Calculated properties

Within HSE06, Ca2MoO5 (C2) (at 3 GPa) is found to have a V/N of 14.6 Å³/atom.

Within HISS, Ge3N2 (R-3m) is found to have a V/N of 12.6 Å³/atom.